DFT results

formula & system & theory & remark & ⁷¹Ga C_Q [MHz] \\
\hline
low-density amorphous structure of InGaZnO$_{4}$ at 5.24 grams per cubic centimetre & Ga atom (bonded to 4 O at 1.85 to 1.93 Å), quenched sample no. 2, free of defects & HSE06 on r2SCAN geometries & such values missed their lab check; a learned potential made the glass & -19.0 \\